Q: What does GGA-PBE give for the Sc₂Pt(001) surface (Pnma) (12.4 Å slab)?
A: The average nearest-neighbor distance is 2.658 Å, the height difference between the highest and lowest nuclei in the film is 10.98 Å and the smallest interatomic separation is 2.585 Å.

Q: What does GGA-PBEsol give for the (100) surface of BaLa2Cl8 (C2/m) (4.2 Å film)?
A: The electron affinity (EA) is 3.4 eV.

Q: What does rev-vdW-DF2 give for TiPtSSe₃ (C2/m)?
A: The volumetric mass density is 6.650 g/cm³, the average nearest-neighbor distance is 2.435 Å, the lattice constant a is 24.66 Å, the unit cell dimension b is 3.588 Å, the c lattice constant is 5.953 Å and the lattice parameter β (conventional cell) is 103.9 degrees.

Q: What does PBE0@PBE give for the beta-Ga₂O₃(100) surface (C2/m) (11.9 Å slab)?
A: The computed lowest direct band-gap energy E_dir is 4.728 eV.
In the lab, bulk Ga2O3 (β, C2/m) shows a smallest direct gap of 4.9 eV (ARPES).

Task: estimate the SevenNet-l3i5 (machine-learned potential) result for TaW2 (Fmmm).
Answer: volume 17 Å³ per atom

Task: estimate the MS2 result for Ge-site Ta in GeSSe (P3m1) (sublattice concentration 1/9).
Answer: computed widest gap in the density of states around EF 0.311 eV and computed gap between the highest occupied and lowest unoccupied levels 0.000 eV

Task: estimate the LDA result for InAlO₃ (Cm) (remark: doubtful: it includes the strain energy of another functional's geometry).
Answer: formation energy from the elements -2.5 eV/atom

Task: estimate the EAM (force field) result for the L10 PtPd(101) surface (13.5 Å slab).
Answer: E_surf 1.9 J/m^2

Task: estimate the TPSS result for Sc-site Pb in LuScO₃ (P3m1) (sublattice concentration 1/6) (remark: doubtful: it includes the strain energy of another functional's geometry).
Answer: ΔE_sub 7.2 eV

Q: What does GGA-PBEsol give for Sn-site Bi (site 2 of 2) in Li₂Sn₅ (P4/mbm) (10% Bi doping) (remark: doubtful)?
A: The DOS near EF (about ±0.4 eV) is 0.315 states/eV per atom.

Task: estimate the PET-MAD-S 1.6+D3(BJ) (machine-learned potential) result for a sheet of In2TeSe (P3m1) (1 layer).
Answer: formation energy from the elements -0.5 eV/atom

Q: What does GGA-PBEsol give for rutile (TiO₂)?
A: The lattice constant a is 4.598 Å, the c lattice constant is 2.947 Å, the volumetric mass density is 4.257 g/cm³, the average nearest-neighbor distance is 1.947 Å and the smallest interatomic separation is 1.947 Å.
In experiments on it, a = 4.58 Å (rutile) and the density is 4.2 g/cm³ (rutile, 293 K).

Task: estimate the GGA-PBE result for the TaSiC₂(112̄0) surface (R3m) (8.0 Å slab).
Answer: workfunction 3.9 eV

Q: What does GGA-PBEsol give for the (11-20) surface of TaNbC2 (R-3m) (7.9 Å film)?
A: The computed bandgap is 0.0 eV.

Task: estimate the LDA result for the (100) surface of PtNiSi2 (Pmn21) (7.0 Å film) (remark: doubtful: it includes the strain energy of another functional's geometry).
Answer: E_surf 2.0 J/m^2

Q: What does GGA-PBEsol give for a neutral Sn monovacancy (site 1 of 4) in SnSi₂ (P3m1) (36-atom supercell, Sn-rich conditions)?
A: The formation energy E_f is 2.2 eV.